We ran r2SCAN-L on copper germanium sulfide (Cu$_{2}$GeS$_{3}$) (space group Imm2) (at 5 GPa) and found that its electronic density of states near the Fermi level (within about 0.2 eV) is 0.053 states/eV per atom.
We ran mBJ on LuZn$_{2}$SbO$_{6}$ (space group C2/m) and found that its calculated smallest direct gap is 3.797 eV.
We ran DFT-PBEsol on RbLiGeF6 (space group P312) (+3% biaxial strain in the (11-20) plane, other dimensions held) and found that its strong-absorption onset (α = 10 μm⁻¹) is 6.923 eV, its reflectance R at λ = 589 nm is 2.917 %, its 589 nm refractive index is 1.412, its extinction coefficient at 589 nm is 0.000, its 193 nm refractive index is 1.617 and its extinction coefficient at 193 nm is 0.014.
When AgTl$_{2}$Sb (space group Amm2) is calculated with DFT-PBEsol, the atomic volume is 27.7 Å3/atom.
When GaNiLa$_{2}$O$_{6}$ (space group C2/m) (spins alternating (010) planes) is calculated with DFT-PBEsol, the total magnetic moment per atom is 0.00 μB/atom.
We ran MACE-MPA-0 (machine-learned potential) on Ni$_{2}$Co$_{2}$RuSi$_{10}$ (space group R3m) (-1.2% biaxial strain in the (0001) plane) and found that its strain energy per atom is 2.935 meV per atom and its mean biaxial stress (tension positive) is -2.891 GPa.
We ran DFT-r2SCAN on IrCuMo$_{4}$WTa (space group Pmm2) (+3% biaxial strain in the (010) plane) and found that its a-axis lattice constant is 5.079 Å, its unit-cell edge length b is 4.868 Å, its c-axis length is 5.176 Å, its mass density is 13.03 g/cc, its average nearest-neighbor distance is 2.554 Å and its shortest Cu–X distance (X in the first shell) is 2.735 Å.
We ran MS-PBEl on VZr$_{3}$CN$_{3}$ (space group P4/mmm) (on the lattice of Zr3HfCN3) and found that its electronic density of states near the Fermi level (within about 0.2 eV) is 0.360 states/eV per atom, its spin polarization near the Fermi level is 40.80 % and its maximum spin magnetic moment on a single atom is 1.915 Bohr magnetons.
We ran DFT-r2SCAN on TiCaN$_{2}$O$_{8}$ (space group P$\bar{3}$) and found that its formation energy from the elements is -1.29 eV atom⁻¹.
We ran PET-MAD-S 1.6 (machine-learned potential) on AlTa$_{2}$HfC$_{4}$ (space group P1) and found that its atomic volume is 11.1 Å3/atom.
We ran rVV10 on TiPt$_{4}$SSe$_{9}$ (space group P3m1) and found that its bulk modulus B is 48 GPa.
We ran PET-MAD-S 1.6 (machine-learned potential) on K6Na6BiP3 (space group Cm) and found that its G$_{H}$ is 11.44 GPa, its VRH Young's modulus is 28.25 GPa, its ν$_{H}$ is 0.235, its polycrystalline longitudinal elastic wave velocity v$_{l}$ is 3.811 km s⁻¹, its polycrystalline transverse sound velocity is 2.243 km s⁻¹ and its Debye characteristic temperature from elastic data is 236.1 K.
We ran DFT-r2SCAN on CeAsSb (space group P4/nmm) and found that its bulk modulus B is 74 GPa.
We ran MACE-MPA-0 (machine-learned potential) on Sc$_{2}$MgGeN$_{4}$ (space group I$\bar{4}$2m) (-1.5% uniaxial strain along [100]) and found that its strain energy per atom is 0.708 meV per atom and its uniaxial stress (+ tensile, − compressive) is -1.089 GPa.
We ran DFT-r2SCAN on Ta2W2Ru (space group I4/mmm) and found that its a-axis lattice constant is 3.184 Å, its c-axis length is 16.00 Å, its mass density is 17.02 g/cc and its average nearest-neighbor distance is 2.742 Å.
We ran PBEsol+D3(BJ) on C$_{5}$H$_{6}$N$_{2}$O$_{4}$ (space group P$\bar{1}$) (at 6 GPa) (remark: doubtful) and found that its electron effective mass is 2.42 m_0.
When TiTaFeIr (space group F-43m) is calculated with DFT-r2SCAN, the single-crystal elastic constant C12 is 176.3 GPa, the single-crystal elastic constant C44 is 84.27 GPa, the maximum spin magnetic moment on a single atom is 2.079 Bohr magnetons, the ν$_{H}$ is 0.343, the polycrystalline longitudinal elastic wave velocity v$_{l}$ is 4.954 km s⁻¹ and the polycrystalline transverse sound velocity is 2.420 km s⁻¹.
When Ca$_{4}$Mg$_{2}$As$_{2}$BiSb (space group Cm) (-0.5% uniaxial strain along [001]) is calculated with SevenNet-0 (machine-learned potential), the atomic volume is 28.6 Å3/atom.
When AlGaCo (space group P4$_{2}$/mmc) (+1% uniaxial strain along [001]) is calculated with DFT-r2SCAN, the mean transverse strain ε$_{trans}$ is -0.232 %.
When Hg$_{2}$SnF$_{6}$ (space group P$\bar{6}$2m) is calculated with SCAN, the electronic density of states near the Fermi level (within about 0.2 eV) is 0.101 states/eV per atom.
We ran PET-OMat-S (machine-learned potential) on Pt$_{3}$Ir$_{2}$ (space group R$\bar{3}$m) and found that its atomic volume is 15.2 Å3/atom.
When Zn$_{5}$CdSe$_{4}$Te$_{2}$ (space group P31m) is calculated with SevenNet-l3i5 (machine-learned potential), the G$_{H}$ is 18.25 GPa, the VRH Young's modulus is 48.78 GPa, the single-crystal elastic constant C11 is 74.18 GPa, the single-crystal elastic constant C12 is 40.56 GPa, the single-crystal elastic constant C13 is 31.31 GPa and the single-crystal elastic constant C33 is 94.26 GPa.
When Ba3Pb5O8 (space group I4mm) is calculated with DFT-HSE06, the electron effective mass is 0.82 m_0.
When iron (Fe) (space group Fm$\bar{3}$m) (+1.2% shear strain between [001] and [110]) is calculated with r2SCAN-L, the total magnetic moment per atom is 1.02 μB/atom. In experiments on unstrained Fe (phase not stated), the saturation moment per atom is 2.22 μB (bulk crystalline).